Calculated properties

Lithium at an interstitial site neighboring a gallium-on-arsenic antisite in zinc-blende gallium arsenide (#216) (net charge 0, Cs with pseudo-C3v symmetry) was studied in PBEsol at r2SCAN's lattice, where its length of the shortest Li–Ga bond at the defect center in a supercell of 64 lattice sites with single-k-point sampling equals 2.479 angstrom.